Simulation summary

Compound	Symmetry	System	Theory	Result
In2Al2GaAs5	C2	-	HSE06@PBE	calculated band gap E_g 1.4 eV
InGaP2	P3m1	neutral In vacancy, 36-atom cell	WC	calculated HOMO-LUMO gap 0.000 eV